{"formula": "ZrSrSe₃", "sg": "Pnma", "case": "at 600 K", "xc": "r²SCAN+rVV10", "lattice thermal conductivity along the a axis within a single 100 nm grain [W/(m·K)]": 0.62, "intragrain lattice thermal conductivity along b for a grain size of 100 nm [W/(m·K)]": 1.4, "intragrain lattice thermal conductivity along c for a grain size of 100 nm [W/(m·K)]": 0.57}
{"formula": "Os₃Ba₅O₁₅Cl", "sg": "P6₃cm", "case": "at 600 K", "xc": "DFT-r2SCAN", "lattice thermal conductivity along the a axis within a single 100 nm grain [W/(m·K)]": 0.55, "intragrain lattice thermal conductivity along b for a grain size of 100 nm [W/(m·K)]": 0.55, "intragrain lattice thermal conductivity along c for a grain size of 100 nm [W/(m·K)]": 0.65}
{"formula": "ThAc₃Cs₃Se₈", "sg": "R-3m", "case": "at 600 K", "xc": "r²SCAN+rVV10", "lattice thermal conductivity along the a axis within a single 100 nm grain [W/(m·K)]": 0.64, "intragrain lattice thermal conductivity along b for a grain size of 100 nm [W/(m·K)]": 0.64, "intragrain lattice thermal conductivity along c for a grain size of 100 nm [W/(m·K)]": 0.37}
{"formula": "CoBaP₂O₇", "sg": "P-1", "case": "at 300 K", "xc": "r²SCAN+U", "lattice thermal conductivity along the a axis within a single 100 nm grain [W/(m·K)]": 2.2, "intragrain lattice thermal conductivity along b for a grain size of 100 nm [W/(m·K)]": 0.97, "intragrain lattice thermal conductivity along c for a grain size of 100 nm [W/(m·K)]": 1.4}